Simulation summary

We ran a fit to the RPA's screening (on r2SCAN's bands) on Ca2Ga2S5 in P-3m1 and found that its range-separation parameter is 1.26 Å⁻¹.
When MgHgO2 in R-3m is calculated with a fit to the RPA's screening (on r2SCAN's bands), the range-separation parameter is 1.34 Å⁻¹.